Simulation summary

TPSS run on TiIr3 (Pm-3m), with the lattice vectors of TiNi3 finished: mean density of states in a window of roughly ±0.2 eV centred on EF = 0.461 states/eV per atom, mean Fermi speed = 6.637 10⁵ m/s
HSE run on Ge2Si (I-4m2), +1.5% shear deformation between [001] and [110] finished: computed lowest direct bandgap = 1.024 eV
GGA-PBEsol run on CdZn3Te4 (Pm), on the lattice of MgZn3Te4 (remark: without LO-TO splitting) finished: highest phonon wavenumber at q = 0 (without LO–TO splitting) = 187 cm-1
vdW-DF3-opt1 run on BiSbOS2 (Ima2) finished: directionally averaged hole effective mass (harmonic mean) = 0.527 m_0
SevenNet-0 (machine-learned potential) run on CaScPt2Zn (I-4m2) finished: softest optical mode frequency at q = 0 (negative if unstable) = 66.82 cm-1
rVV10 run on Ca4BiS2Br (I4/mmm) finished: formation energy from the elements = -1.78 eV per atom
r²SCAN run on Mn4Pd3Pt (P4/mmm) (remark: not the ground state) finished: mean density of states in a window of roughly ±0.2 eV centred on EF = 0.257 states/eV per atom, highest spin magnetic moment among all atomic sites = 4.239 Bohr magnetons
optB88-vdW run on zinc-blende MnTe (remark: not the ground state) finished: net spin moment = 2.45 Bohr magnetons per atom
vdW-DF3-opt2 run on TaCu2Al (Fm-3m) (remark: without LO-TO splitting) finished: highest phonon wavenumber at q = 0 (without LO–TO splitting) = 266 cm-1
MACE-MPA-0 (machine-learned potential) run on Cs2NaAsBrCl5 (I4mm) finished: formation energy from the elements = -1.56 eV per atom
GGA-PBEsol run on rock-salt SrO finished: VRH shear modulus G = 59.71 GPa, Young's modulus (Voigt–Reuss–Hill average) = 147.9 GPa, C11 = 184.7 GPa, C12 = 48.95 GPa, C44 = 54.81 GPa [observed: shear modulus 59 GPa (cubic, 293 K, polycrystal average from single-crystal data), Young's modulus 143 GPa (cubic, polycrystal, 293 K), C11 173 GPa, C12 46 GPa (298 K), C44 59.5 GPa (single crystal, 200 K)]
rVV10 run on La2CF2 (P-3m1) finished: softest optical mode frequency at q = 0 (negative if unstable) = 89.09 cm-1
r²SCAN run on Rb3Sc3Te4Se2 (C2/m) (remark: doubtful) finished: electron band mass = 0.71 m_0
DFT-LDA run on HgZnTe2 (Pmc21) finished: formation energy from the elements = -0.25 eV per atom
PET-OMat-S (machine-learned potential) run on SrZn2P2 (I4/mmm) finished: C44 = 8.66 GPa, Poisson's ratio (Hill) = 0.327, polycrystalline longitudinal sound velocity = 4.275 km s⁻¹, polycrystalline shear wave velocity = 2.166 km s⁻¹, θD from elastic constants = 264.8 K
PET-OMAD-S (machine-learned potential) run on LaCuPb (P63mc), with the lattice vectors of LaAgPb finished: softest optical mode frequency at q = 0 (negative if unstable) = 59.75 cm-1
PET-OMat-S (machine-learned potential) run on SrCa3Se8 (P2) finished: polycrystalline shear wave velocity = 1.881 km s⁻¹, θD from elastic constants = 207.6 K
HSE run on Ga4AlN5 (I-4m2), at 8 GPa finished: computed bandgap = 3.70 eV [observed: Al0.2Ga0.8N (alloy, P63mc): optical gap 3.88 eV (film, 298 K, n-type, on sapphire, transmission cut-off near 320 nm, optical transmission)]
GGA-PBEsol run on Hg3ZnSe4 (R3m), biaxially strained by +1% in the (11-20) plane finished: computed bandgap = 0.00 eV
HSE run on In2GaAl2P5 (I-4m2) finished: computed lowest direct bandgap = 2.263 eV
MACE-MPA-0 (machine-learned potential) run on NbCoAg (P63/mmc) (remark: without LO-TO splitting) finished: highest phonon wavenumber at q = 0 (without LO–TO splitting) = 236 cm-1
r2SCAN+SOC run on In2GaN3 (P3m1) finished: formation energy from the elements = -0.20 eV per atom
DFT-LDA run on MgHgSe2 (Pmn21) finished: volume per atom = 24.4 Å³/atom
evGW@r2SCAN run on Li2MgH4 (I4/mmm) finished: computed lowest direct bandgap = 7.332 eV